{"compound": "Bi3Sr7O2", "space_group": "No. 139", "system": "Pb substitutional on Sr (Pb_Sr) (site 3 of 3), 1 out of 14", "method": "DFT-PBEsol", "near-Fermi-level density of states (DOS, window half-width ≈ 0.4 eV) [states/eV per atom]": 0.308}